DFT results

When SrCaO$_{2}$(110) in P4/mmm, tetragonal (17.4 Å slab) is calculated with r2SCAN+D3(BJ)-ATM, the ionization potential is 3.8 eV. We ran SevenNet-l3i5+D3(BJ) (machine-learned potential) on a neutral O interstitial in RbCa2Cl5 in Immm (32-atom cell, from the pure elements) and found that its defect formation energy is 0.8 eV. We ran HSE06 on a Ga-on-Zn substitution (6-fold site) in SrZn$_{5}$ in P6/mmm, hexagonal (1 of 30 replaced) and found that its average DOS within approximately ±0.4 eV of the Fermi level is 0.326 states/eV per atom. When NbMo$_{2}$Se$_{6}$ in Cm, monoclinic is calculated with r2SCAN+D3(BJ), the formation enthalpy is -0.8 eV atom⁻¹.